{"compound": "defect complex of an oxygen vacancy and an added sulfur atom near the a-HfO2/a-SiO2 heterointerface", "system": "a-HfO2 side of interface 1, d = 0.3 Å", "method": "DFT-HSE06", "remark": "one site in one model; includes a wider rearrangement of the stack; this method missed its lab check", "(+2/0) charge transition level above the VBM of amorphous HfO2 [eV]": 1.63}